Computed values

Compound & Space group & System & Method & Remark & Result \\
\hline
clean Mo(110) & - & Cl atom (bonded to W, and to 2 Mo of the surface) of intact adsorbed WOCl4, adsorbate coverage of 0.89 per nm² & r2SCAN+rVV10 & partly dissociated, with a bond stretched by over 18%; at best metastable, as a reacted form is lower & r(Cl-W) 2.54 angstrom; shortest Cl–Mo_surf bond distance 2.56 angstrom; maximum Cl–Mo bond distance to the substrate 2.66 angstrom; height relative to the topmost heavy atom of the surface before adsorption 2.3 angstrom \\
step IrCl(CO)$_{3}$* + O* → IrCl(CO)$_{2}$* + CO$_{2}$* on Ir(111) with a preadsorbed O coverage of 7.8 nm⁻² & - & surface cell area 1.03 nm² & harmonic transition-state theory on r2SCAN+rVV10//rev-vdW-DF2 & the same calculation in rev-vdW-DF2 missed its lab check on clean surfaces' barriers; the barrier may be too high, as the path starts above the reactants' lowest state; the layer rearranges into a higher form than its reference, and a lower one may exist; the barrier may be too low, as DFT didn't follow the whole path; a lower path may have been missed; DFT didn't follow the whole path; may be too fast, as any rise to the separated fragments isn't counted & log10 k$_{fwd}$ (s⁻¹ per site, unit coverages) at 200 °C 0.0; log10 k$_{fwd}$ (s⁻¹ per site, unit coverages) at 300 °C 2.3; log10 k$_{fwd}$ (s⁻¹ per site, unit coverages) at 400 °C 4.0 \\
ScAl7N8 & Cm & C on Al's site, an ordered alloy, on the 2a site with 4 N neighbours at a mean 1.91 Å & DFT-HSE06 & a charge may not be stable; the host's gap may be too narrow; this method missed its lab check & E$_{CBM}$ - E(−2/−3) 0.16 eV \\
amorphous In-Ga-Zn oxide (In:Ga:Zn = 10:1:1) & - & In atom (bonded to 5 O; 3.14 Å from the defect) at interstitial H (charge +1; as a hydroxyl; nearest metals In at 2.7 Å, In at 2.7 Å, In at 2.9 Å, Zn at 3.1 Å and In at 3.1 Å) & HSE06 on r2SCAN geometries & such values missed their lab check, which had only other elements; a learned potential made the glass & QCC C_Q for In-115 162 MHz \\
zirconium carbide & Fm$\bar{3}$m & In replacing C (In$_{C}$), Δμ$_{i}$ ≤ 0 and vacancy E$_{f}$ ≥ 0 as the only bounds on the rich limits, no limits from other compounds & RPBE on r2SCAN geometries & not checked against measurements & dissolution energy of In from bulk In (Zr-rich) 4.75 eV; dissolution energy of In from bulk In (C-rich) 5.62 eV \\
carbon & Fd$\bar{3}$m & W on a lattice site (W$_{C}$), charge state -1, S = 1/2, approximately D$_{2d}$ symmetry & r2SCAN on HSE06 geometries & - & summed spin population Σρ(C) 0.34 electrons; summed spin population Σρ(W) 0.66 electrons \\
pseudomorphic Si0.5Ge0.5 on Si(001) & - & Ge atom (bonded to 3 Si at 2.39 to 2.48 Å; 2.0 Å from the defect's centre; 7.8 Å into the Si0.5Ge0.5 from the other interface) at a Si vacancy (charge -2; 7.7 Å into the Si0.5Ge0.5 from the interface) in a stack & PBEsol ΔSCF on HSE06 geometries & atoms' shifts narrowly missed their lab check; one small model of the interface; not converged with the cell's size & E$_{B}$(Ge 2p, with defect) − E$_{B}$(Ge 2p, same atom without defect) -0.88 eV; initial-state contribution to the Ge 2p core-level shift relative to the same atom without the defect -0.67 eV; final-state (screening) contribution to the Ge 2p binding energy shift relative to the same atom in the defect-free structure -0.21 eV \\
amorphous oxide of Ga and Zn in the atomic ratio 1:1 & - & O atom (bonded to 1 Ga and 3 Zn; 3.03 Å from the defect) at an O vacancy holding two H (charge +2; as one H on metal and a hydroxyl; the missing O was bonded to 2 Ga and 1 Zn; nearest metals Ga at 1.9 Å, Ga at 1.9 Å, Ga at 3.5 Å, Zn at 3.8 Å and Ga at 3.8 Å) & LAK on r2SCAN geometries & such values missed their lab check; a learned potential made the glass; includes a lasting rearrangement of the glass & C_Q(¹⁷O) 2.35 MHz \\
Ru segregated to the coincidence interface between W(001) and TiN(001) & - & substitutional at the most loosely packed W site, 0.80 nm² per solute, 8:9 supercell matching, rotation 45°, in-plane strain in TiN of -0.2% and -0.2% & DFT-r2SCAN & not checked against measurements; an idealized interface, with no sites tried inside the TiN & energy change on moving the solute from a substitutional site in bulk W to the segregation site -0.60 eV \\
gaseous AlMe(NMe2) & - & name: (dimethylamido)(methyl)aluminium & G0W0@ωB97X-D3(BJ)//ωB97X-D3(BJ) & not checked against measurements & ionisation energy of occupied level 7, counted from the highest, degenerate levels grouped 13.0 eV; ionisation energy of occupied level 8, counted from the highest, degenerate levels grouped 13.8 eV; ionisation energy of occupied level 9, counted from the highest, degenerate levels grouped 15.0 eV; ionisation energy of occupied level 10, counted from the highest, degenerate levels grouped 15.4 eV; ionisation energy of occupied level 11, counted from the highest, degenerate levels grouped 16.0 eV; ionisation energy of occupied level 12, counted from the highest, degenerate levels grouped 20.1 eV \\
P42/nmc tetragonal Hf$_{0.25}$Zr$_{0.75}$O$_{2}$, Gd on 12.5% of cation sites, compensating O vacancies on 3.12% of O sites & - & zero external stress, random alloy modelled by one Zr$_{21}$Hf$_{7}$Gd$_{4}$O$_{62}$ SQS & HSE06 on r2SCAN+rVV10 geometries & not checked against measurements; 4f levels left out & calculated band gap (counting any defect levels) 5.59 eV \\
Ge-doped γ-InSe (space group R3m), 3.12% Ge on the In sublattice, 5.3×10²⁰ cm⁻³ & - & bulk, neutral dopants in a periodic supercell, site with 3 Se and 1 In neighbors above the layer midplane (along z), pristine r2SCAN+rVV10 lattice constants, 3m site symmetry, SOC neglected & TASK on r2SCAN+rVV10 geometries & not checked against measurements; another form is close in energy, and other methods may prefer it; one dopant per cell can't show mixed charge states & ratio of free-carrier concentration in the host bands to dopant concentration 0.00 \\
HZO & Pc & C replacing O next to C replacing O (C$_{O}$–C$_{O}$), polar o-phase, alternating Hf/Zr (001) layers, q = +4, 4-coordinate O site, defect point group C1 & RPBE at r2SCAN's lattice & the structure may be metastable in r2SCAN & length of the defect's C-C bond 1.353 angstrom \\
amorphous oxide of In and Zn in the atomic ratio 1:2 & - & Zn atom (bonded to 5 O; 3.06 Å from the defect) at interstitial H (charge -1; as H on metal; nearest metals Zn at 1.6 Å, In at 2.2 Å, Zn at 2.4 Å, Zn at 3.1 Å and In at 3.3 Å) & LAK on r2SCAN geometries & such values missed their lab check; a learned potential made the glass; usually not the lowest form at this charge & C_Q(⁶⁷Zn) 17.0 MHz \\
a-Si:H with 10 at.% H (H$_{12}$Si$_{108}$ model) & - & reaction Si-H + HCl → Si-Cl + H2 of one molecule with one Si-H bond, at a 1.5 Å bond chosen as representative, where the Si under attack has one H neighbor at 1.50 Å and three Si at 2.38, 2.39 and 2.41 Å, and the leaving H is bound to 1 Si & r2SCAN+rVV10 & barely checked against measurements; a learned potential made the glass; some cells of the glass have a lower form; probably about 0.2 eV too low, to judge by coupled cluster on molecules & energy of the activated complex relative to the free gas and the bare glass 1.23 eV \\
clean Cu(100) & - & Cl atom (bonded to 4 Cu of the surface) of reacted HCl (split into Cl (on Cu) and H (on Cu)), adsorbate coverage of 0.99 per nm² & RPBE ΔSCF on r2SCAN+rVV10 geometries & not checked against measurements; other products may be lower & Cl 2p3/2 binding energy shift relative to Cl bonded to H in gas-phase HCl (work function of the adsorbate-free surface added) -4.28 eV \\